Computed values

Compound & System & Method & Remark & O 1s binding energy shift without final-state effects, relative to the O average in the defect-free film [eV] & Initial-state O 1s core-level binding energy shift relative to the same atom in the defect-free structure [eV] \\
\hline
am-InGaZnO$_4$ & O atom (bonded to 2 In, 1 Ga and 1 Zn; to 1 In, 1 Ga and 2 Zn without the defect; 2.35 Å from the defect) at an O vacancy (charge +2; the missing O was bonded to 1 In and 3 Zn; nearest metals Zn at 2.0 Å, In at 2.2 Å, Zn at 2.4 Å, Zn at 2.7 Å and Zn at 3.3 Å) & r²SCAN & not checked against measurements; a learned potential made the glass; includes a lasting rearrangement of the glass; without the cell's charged background, about 0.2 eV higher per unit of positive charge; with the core hole its sign may differ & 0.24 & 0.07 \\